DFT results

clean monoclinic HfO₂(001) slab, F atom (bonded to S, and to Hf of the surface) of intact adsorbed SF6, adsorbate coverage of 0.95 per nm²; PBEsol ΔSCF on r2SCAN+rVV10 geometries (remark: its lab check passed, but had no case like this; the surface is metastable, as it has a lower form); core-level F 1s binding energy (from the vacuum level of the adsorbate-free surface, calibrated to one measured line) 694.14 eV